rhombohedral BaInGeH [R-3m], (0001) facet by r²SCAN+rVV10 -> surface formation energy 0.41 J m-2
orthorhombic ZrNbGe [Pnma], (1 1 2) facet by DFT (r2SCAN) -> surface formation energy 2.15 J m-2
trigonal BaMg2I6 [P-31m], (0001) facet by r²SCAN+rVV10 -> surface formation energy 0.07 J m-2
monoclinic CaLaTa2N4 [P2/m], (1 0 -1) facet by DFT-PBE -> surface formation energy 0.87 J m-2